Simulation summary

amorphous Al2O3 with 7.2 OH per nm², reaction O-H* + SiH3(NiPr2) → O-SiH3* + HNiPr2 (first ligand exchange), 1.11 nm² cell by HSE06-D3(BJ)//r2SCAN+rVV10 (remark: not checked against measurements; one patch of a glass that a learned potential made) → adsorption energy before reaction (negative if bound) -0.98 eV, reaction energy after desorption of the gaseous product, relative to the separated reactants -0.79 eV, energy change from the separated reactants to the separated products, at the energetically preferred site found -1.04 eV, reaction energy ΔE, separated reactants → adsorbed products (before desorption) -1.23 eV, E_des (product) 0.44 eV
hydroxylated monoclinic HfO2(-111), with 2.3 terminal OH and 2.3 bridging OH per nm², F atom (bonded to Ta; accepting an H bond from O; one of 3 alike) of intact adsorbed TaF5, coverage 0.76 per nm² by PBEsol ΔSCF on r2SCAN+rVV10 geometries (remark: its lab check passed, but had no case like this; partly dissociated, with a bond stretched by over 18%; a bond of the surface opens) → EB(F 1s) (adsorbate-free surface E_vac = 0, calibrated to one experimental line) 690.10 eV
amorphous In-Ga-Zn-O (In:Ga:Zn = 2:3:1), O atom (bonded to 3 In and 1 Ga; 3.08 Å from the defect) at an O vacancy holding two H (charge +2; as one H on metal and a hydroxyl; the missing O was bonded to 1 In and 2 Ga; nearest metals Ga at 1.9 Å, In at 2.1 Å, Ga at 2.5 Å, In at 3.1 Å and Ga at 3.5 Å) by r²SCAN (remark: such values missed their lab check; a learned potential made the glass; the sign means little, as η is near 1) → ¹⁷O quadrupole coupling C_Q (eQV_zz/h) -2.70 MHz, ηQ 1
amorphous In-Zn-O with In:Zn = 1:5, Zn atom (bonded to 4 O; 1.67 Å from the defect) at an O vacancy (charge 0; the missing O was bonded to 1 In and 3 Zn; nearest metals Zn at 1.7 Å, Zn at 1.9 Å, Zn at 2.0 Å, In at 2.6 Å and Zn at 3.1 Å) by LAK on r2SCAN geometries (remark: such values missed their lab check; a learned potential made the glass; it may ionize in a larger cell) → ⁶⁷Zn quadrupole coupling C_Q (eQV_zz/h) 20.5 MHz
W in Im-3m, cubic, As randomly substituted for W, c = 3.0/100 per lattice site by LDA on PBEsol geometries → DOS at EF 0.47 states/(eV atom)
amorphous Al2O3 on amorphous In3GaZn2O8, added N atom (bonded to 1 Al at 1.80 Å, 1 Ga at 1.91 Å and 1 In at 2.10 Å; 0.1 Å into the amorphous In3GaZn2O8 from the interface) at an O vacancy with added N (charge -1; 0.1 Å into the amorphous In3GaZn2O8 from the interface) in a stack by PBEsol ΔSCF on HSE06 geometries (remark: atoms' shifts narrowly missed their lab check; one small model of the interface) → N 1s core level to amorphous In3GaZn2O8 VBM energy separation (calibrated to one measured peak) 394.70 eV
hydroxylated monoclinic ZrO2(-111), with 4.5 bridging OH per nm², ordered monolayer of the aminosilane C16H37NSi (O-H* + R-SiMe2(NMe2) → O-SiMe2R* + HNMe2, R = dodecyl), 2.25 molecules per nm², 1 per cell by r2SCAN+rVV10 on rev-vdW-DF2 geometries (remark: not checked against measurements; includes a rearrangement of the surface) → reaction energy per molecule relative to the uncoated surface and gas-phase molecules (negative = favorable) -1.81 eV
an O vacancy near the interface of monoclinic HfO2(001) on amorphous SiO2, 2.0 Å into the amorphous SiO2 from interface 1 by HISS (remark: one site in one model; a metastable level in HSE06; a nearby site is lower; a lower state of another sort isn't counted; the same calculation in HSE06 missed its lab check) → +1/0 transition energy with respect to the valence-band top of monoclinic HfO2 4.87 eV
shorted capacitor of monoclinic (P21/c) ZrO2 (001) between Ni(001) electrodes, 8 cation planes thick, clamped to the polar phase's lattice, twofold axis a along the polar phase's long axis, fcc Ni strained to fit the film, abrupt single-domain model, at the wider of its two interfaces by r2SCAN+rVV10 (remark: not checked against measurements) → interface distance d from the film's terminal cations to the electrode's first atomic layer 2.59 angstrom, corrugation of the electrode plane nearest the film 0.37 angstrom, QTAIM charge per unit area on the closer half of the electrode 0.65 e/nm², mean magnetic moment in the electrode's first plane 0.70 μB, mean Bader charge on the outermost oxygen atoms of the film -1.26 e, greatest out-of-plane protrusion of the film's O atoms past its interfacial cation layer 1.12 angstrom
Mn adatom on free-standing monolayer 2H-WSe2 by rev-vdW-DF2 (remark: such values missed their lab check) → (1+/0) donor level above the valence band 0.78 eV, (1+/0) donor level below the conduction band 0.82 eV, vacuum-referenced (+1/0) charge transition level -4.53 eV
amorphous In-Ga-Zn-O (In:Ga:Zn = 1:3:6), Zn atom (with a share of the trapped electrons; neighbours O at 1.99, 2.13 and 2.15 Å; H at 2.20 Å; nearest metal Zn at 2.53 Å; 1.63 Å from the defect) at an O vacancy holding one H (charge -1; as H on metal; the missing O was bonded to 1 In, 1 Ga and 2 Zn; nearest metals Zn at 1.6 Å, Zn at 1.8 Å, Ga at 2.2 Å, In at 2.3 Å and Zn at 2.6 Å) by r²SCAN (remark: such values missed their lab check; a learned potential made the glass; it may ionize in a larger cell; metals trap two of the electrons, and in HSE06 such forms are almost never as stable as charge +1; the sign means little, as η is near 1) → ⁶⁷Zn quadrupole coupling C_Q (eQV_zz/h) 21.8 MHz, ηQ 0.89
NbBr5(ads) → NbBr4(ads) + Br(ads) on NbSi2(10-12) (Si termination, I precoverage 5.2 nm⁻²), surface cell area 1.53 nm² by harmonic transition-state theory on r2SCAN+rVV10//rev-vdW-DF2 (remark: the same calculation in rev-vdW-DF2 missed its lab check on clean surfaces' barriers; an adsorbed state may be short-lived; the saddle has no imaginary mode on a rigid slab; the surface itself rearranges; the layer rearranges into a higher form than its reference, and a lower one may exist; may be too fast, as any rise to the separated fragments isn't counted) → decadic logarithm of the forward rate coefficient in s⁻¹ at 200 °C -3.6, decadic logarithm of the forward rate coefficient in s⁻¹ at 300 °C -1.2, decadic logarithm of the forward rate coefficient in s⁻¹ at 400 °C 0.5
TaC in Fm-3m, cubic, free-standing wire, 0.42 nm across and running along [110],, 4 atoms per unit cell, composition Ta2C2 by PBEsol on rescaled r2SCAN geometries (remark: not checked against measurements) → per-atom excess energy E_exc vs. bulk (0 K) 2.390 eV per atom, effective surface energy γ_eff at 0 K (excess energy per nominal area) 3.68 J m⁻²
hydroxylated wurtzite ZnO(0001), with 5.6 bridging OH per nm², C atom (bonded to H and 2 C; one of 3 alike) of intact adsorbed pyridine, coverage 0.92 per nm² by HSE06 ΔSCF on r2SCAN+rVV10 geometries (remark: not checked against measurements; the slab has an unscreened polarization field; a bond of the surface opens; less sure, as electrons probably drifted into a level that the hole pulls down) → C 1s core-level shift with respect to C with H and 2 C neighbors in free pyridine, mean over 3 such atoms -1.18 eV
MoO2Cl2/GaAs(100)(2×2) with As–S dimer termination, molecular adsorbate, areal density 0.78 nm⁻² by rev-vdW-DF2//r2SCAN+rVV10 (remark: not checked against measurements) → adsorption energy (negative if bound) -0.66 eV
gas-phase conversion of YCl3 to Y(OOH)Cl2 via protonolysis by H2O2 with release of HCl by ωB97M-V//ωB97X-D3(BJ) (remark: this method missed its lab check on transition metals' reaction enthalpies) → enthalpy of reaction at 298 K 1.9 kJ/mol, ΔGr at 1 bar and 100 °C 5.1 kJ/mol, ΔGr at 1 bar and 200 °C 5.8 kJ/mol, ΔGr at 1 bar and 300 °C 6.4 kJ/mol, ΔGr at 1 bar and 400 °C 6.8 kJ/mol
a shorted capacitor of wurtzite AlN (0001) between Ag(001) electrodes, 8 cation planes thick, fcc Ag strained to fit the film, abrupt single-domain model, planes counted from the interface that the polarization points away from by r2SCAN+rVV10 (remark: not checked against measurements; the electrode is strained by up to 7.0%; an electrode reconstructed) → out-of-plane polar displacement of cations relative to anions in cation layer 7 0.56 angstrom, out-of-plane polar displacement of cations relative to anions in cation layer 8 0.61 angstrom
gas-phase dissociative electron attachment e⁻ + TeH(NEt2) → Te(NEt2) + H⁻ by B2GP-PLYP-D3(BJ)//ωB97X-D3(BJ) (remark: not checked against measurements) → thermochemical reaction threshold ΔE(0 K) 1.86 eV
ferroelectric LiTaO3, Cu interstitial defect by r²SCAN (remark: the guest may have taken a host atom's site; this charge state isn't settled) → r_min(Cu–O), charge state q = +5 1.91 angstrom
gaseous CuCl(C2H4), name: chloro(ethylene)copper by G0W0@ωB97X-D3(BJ)//ωB97X-D3(BJ) (remark: not checked against measurements) → IE of occupied level 13, numbered from the top with degenerate levels merged 22.8 eV, IE of occupied level 14, numbered from the top with degenerate levels merged 26.3 eV
bare ruthenium (0001) substrate, band of the Si-H stretch of SiH bonded to three Ru (one mode per cell) at the reacting site before the step SiH2* → SiH* + H* (earlier: SiH4 dissociates at its bond to H, then the fragment gives H to the face), cell area 1.0 nm² by r2SCAN+rVV10 (remark: one H had left the Si atom beforehand, which the equation doesn't show) → average bond length for the stretching mode 1.491 angstrom, bond-projected interatomic force constant in Cartesian coordinates 16.4 eV/Å²
low-cristobalite SiO2(101) (single-silanol coverage: 4.9 nm⁻²), band of the Si-O stretch of O bonded to Hf and Si (mixed with the Hf-O stretch of O bonded to Hf and Si; one mode per cell) at the reacting site before the step O-HfCl3* + H2Se → O-HfCl2(SeH)* + HCl (earlier: HfCl4 binds at O-H and loses Cl as HCl), cell area 1.6 nm² by GGA-PBEsol (remark: not checked against measurements; rough, from few k-points) → total in-plane IR intensity per cell (both components added) 240 km/mol
initially bare rutile GeO2(110), after replacing 0.9 O per nm² by S, 1.07 nm² surface cell by r2SCAN+rVV10 (remark: sensitive to the slab's thickness) → Bader charge state (average net charge) of newly added S attached to 2 Ge -0.77 e, mean length of the S-Ge bonds formed by added S with Ge coordination number 2 2.218 angstrom
ZrSiO4 in I41/amd, Cu migration by the interstitial mechanism, path: the lowest for long-range travel along one line, charge +2 by r²SCAN (remark: the supercell may bias an open shell's anisotropy; not checked against measurements) → Em(ΔV/V0 = -1.5%, hydrostatic strain) 0.327 eV, Em(ΔV/V0 = +1.5%, hydrostatic strain) 0.295 eV, Em at -2% biaxial (001) in-plane strain 0.364 eV, Em at +2% biaxial (001) in-plane strain 0.262 eV, diffusion barrier for the most favourable orientation under uniaxial [100] loading, strain -1% 0.344 eV, diffusion barrier for the most favourable orientation under uniaxial [100] loading, strain +1% 0.318 eV